Compound & Space group & Theory & Shear modulus [GPa] & Young's modulus [GPa] \\
\hline
Li$_{2}$SiO$_{3}$ & Cmc2$_{1}$ & r2SCAN & 55 & 135 \\
Hf$_{2}$Mn$_{4}$AuGa$_{2}$C$_{3}$ & Cmcm & r2SCAN & 95 & 220 \\
Sr2Nb5O9 & P4/mmm & r2SCAN & 109 & 277 \\
BaRh4Si4 & I4/m & r2SCAN & 30.7 & 85.7 \\
Li$_{4}$CaTeI$_{4}$ & P3m1 & r2SCAN & 8 & 20 \\
Mn2FeRuO6 & R-3 & r²SCAN+U & 69 & 180 \\
MnCo4Si3 & P4/mmm & r2SCAN & 122 & 313 \\
MnIrB & Amm2 & r2SCAN & 104 & 270 \\
Ni2Pt7 & P-31m & r2SCAN & 87 & 234 \\
MgBe$_{2}$H$_{6}$ & P2$_{1}$/c & r2SCAN & 8 & 20 \\
Co$_{9}$S$_{8}$ & Fm$\bar{3}$m & r2SCAN & 72 & 179 \\
Mn$_{2}$Fe$_{5}$GaN$_{8}$ & I4/mmm & r2SCAN & 116 & 297 \\
HfNbMn$_{4}$Al$_{2}$ & P4/mmm & r2SCAN & 63 & 153 \\
La4NiTi2N7 & P42/mmc & r2SCAN & 61 & 159 \\
YMnB2 & Pnma & r2SCAN & 112 & 256 \\
Tl₂HgSnTe₄ (thallium mercury tin telluride) & I4̄2m, No. 121 & r²SCAN+rVV10 & 15 & 37 \\
Ti$_{4}$NbAl & Cmmm & r2SCAN & 57.1 & 149 \\
Cu9Ta10F60 & P-1 & r²SCAN+U & 7 & 19 \\
Nd$_{3}$Lu$_{3}$CrSbTe & P$\bar{6}$ & PBEsol & 37 & 92 \\
K4InTi4SbTe8 & P3m1 & PBEsol & 18 & 46 \\
SrHfS$_{4}$ & P4$_{2}$/mmc & r²SCAN+rVV10 & 34 & 89 \\
PbMgCd$_{4}$O$_{2}$(OH)$_{6}$F$_{4}$ & Pm & r²SCAN+rVV10 & 35 & 94 \\
Li3IrO3 & P42/mnm & r2SCAN & 34 & 87 \\
ThTe2 & P4/nmm & r²SCAN+rVV10 & 15 & 40 \\
Cs$_{4}$BaI$_{6}$ & R$\bar{3}$c & r2SCAN & 5 & 13 \\
W$_{3}$Si$_{4}$ & I4/mmm & r2SCAN & 192 & 458 \\
Ra$_{2}$SiO$_{4}$ & C2/c & r2SCAN & 30 & 79 \\
Y$_{2}$CuMnO$_{5}$ & Pmn2$_{1}$ & r²SCAN+U & 44 & 120 \\
CrFe$_{2}$NiB$_{4}$ & Pmma & r2SCAN & 179 & 439 \\
ThFe$_{2}$GeC & Cmcm & r2SCAN & 82 & 207 \\
Ti$_{2}$MnCuAl$_{4}$ & P4/mmm & PBEsol & 72 & 179 \\
Sb2Po2Te & R-3m & r²SCAN+D4 & 20 & 49 \\